r2SCAN on r2SCAN+rVV10 geometries gives a Si atom (in a molecule with no bond to the surface; bonded to 2 H and 2 N) of intact adsorbed SiH2(NEt2)2 on low-cristobalite SiO2 (101) facet terminated by single silanols at 4.9/nm² (coverage 0.61 × 10¹⁴ cm⁻²) a net Bader charge of the silicon atom in the ground state of 2.84 e, a final-state partial charge on Si from Bader analysis, including the charge of the core hole of 2.36 e and a gain in QTAIM electron population of the adsorbate due to the core hole (exaggerates the charge transfer) of 0.08.